DFT results

At the ADP (force field) level, copper (-2.25% biaxial strain in (001), no Poisson relaxation) shows a strain energy per atom of 11.49 meV per atom and a mean in-plane stress (negative in compression) of -7.298 GPa.